Computed values

* tungsten molybdenum oxide WMo<sub>2</sub>O<sub>6</sub> (P4<sub>2</sub>/mnm): PBEsol volume per atom 10.9 Å^3/atom
* ruthenium iridium oxide Ru<sub>2</sub>IrO<sub>6</sub>, (0001) surface slab, about 8 Å thick ({111} on the underlying cubic axes): rVV10 N(E) within ~0.2 eV of E<sub>F</sub> 0.371 states/eV per atom